[r²SCAN+rVV10] hydroxyl-covered monoclinic HfO₂(1̄11) with OH densities of 2.3 nm⁻² (terminal) and 2.3 nm⁻² (bridging), C atom (in C5CrO5; bonded to O and Cr; C-O 1.14 Å, C-Cr 1.93 Å; one of 4 alike) of the adsorbed product of the step Cr(CO)6 → Cr(CO)5* + CO, at a coverage of 0.76/nm² (remark: the product may have lower forms): vertical distance above the highest heavy atom of the adsorbate-free surface = 2.6 Å
[r²SCAN+rVV10] β-Si₃N₄ (0001) surface without adsorbates, N atom (in C6H17N2Si; bonded to 2 C and Si, and to Si of the surface; N-C 1.49 to 1.50 Å, N-Si 2.14 Å, N-surface Si 1.80 Å) of reacted SiMe2(NMe2)2 (split into C6H17N2Si (on N and Si) and H (on N)), at a coverage of 0.67/nm² (remark: the surface is metastable, as it has a lower form; other products may be lower): vertical distance above the highest heavy atom of the adsorbate-free surface = 1.4 Å